{"formula": "PdPtSe4", "sg": "C2/m", "case": "2D sheet, number of layers: 1", "xc": "optB86b-vdW", "ionization potential [eV]": 5.67}
{"formula": "ordered In0.2Ga0.8As(010) surface", "sg": "Cm", "case": "8.1-Å-thick slab", "xc": "r2SCAN meta-GGA", "ionization potential [eV]": 5.20}
{"formula": "Al4InP2As3(100) surface", "sg": "Imm2", "case": "4.0-Å-thick slab", "xc": "optB86b-vdW", "ionization potential [eV]": 5.30}
{"formula": "AgScP2Se6", "sg": "P-31c", "case": "2D sheet, layer count 2", "xc": "HSE06+D3", "ionization potential [eV]": 6.35}
{"formula": "AgZnGaTe3", "sg": "Cm", "case": "(010) surface, 4.3 Å film", "xc": "HSE12", "ionization potential [eV]": 5.86}
{"formula": "HgAg2SiS3Te(010) surface", "sg": "Cm", "case": "11.9-Å-thick slab", "xc": "LAK", "ionization potential [eV]": 5.90}
{"formula": "Li2RbF3(100) surface", "sg": "Immm", "case": "5.8-Å-thick slab", "xc": "HSE06 hybrid DFT", "ionization potential [eV]": 8.20}
{"formula": "ordered W0.2Mo0.8Se2", "sg": "Cm", "case": "2D sheet, number of layers: 1", "xc": "HSEsol", "ionization potential [eV]": 5.74}
{"formula": "CoAuS2(010) surface", "sg": "P2/c", "case": "16.6-Å-thick slab", "xc": "r2SCAN meta-GGA", "ionization potential [eV]": 5.10}
{"formula": "InCaBr3", "case": "(010) thin film, thickness ≈ 14 Å, Tl substituted for the outermost In", "xc": "r2SCAN meta-GGA", "ionization potential [eV]": 5.55}
{"formula": "Ga4BAs4Sb(11-20) surface", "sg": "R3m", "case": "7.9-Å-thick slab", "xc": "r2SCAN meta-GGA", "ionization potential [eV]": 5.08}
{"formula": "rutile PbO2(100) surface", "case": "10.0-Å-thick slab", "xc": "HSE06 hybrid DFT", "ionization potential [eV]": 8.55}
{"formula": "Ga3As2Sb(110) surface", "sg": "Cmc2_1", "case": "12.1-Å-thick slab", "xc": "HISS+SOC", "ionization potential [eV]": 5.33}
{"formula": "RbAlPH", "sg": "P63mc", "case": "(11-20) surface, 4.0 Å film", "xc": "DFT (PBEsol)", "ionization potential [eV]": 3.81}
{"formula": "rutile MgF2(001) surface", "case": "13.8-Å-thick slab", "xc": "TM", "ionization potential [eV]": 7.82}
{"formula": "HgRbBr3(001) surface", "sg": "C2/m", "case": "20.4-Å-thick slab", "xc": "N12-SX", "ionization potential [eV]": 6.85}